Computed values

1. MnCoKCl₆ [No. 1]: r2SCAN+U+rVV10 energy of formation -1.40 eV/atom